Crystal	Space group	System	Theory	Theoretical largest gap near EF [eV]	Theoretical occupied-unoccupied gap [eV]
ordered W₀.₂₅Mo₀.₇₅S₁.₅Te₀.₅	Pm	neutral vacant molybdenum site (site 3 of 3), 24-atom simulation cell	revM06	2.395	2.395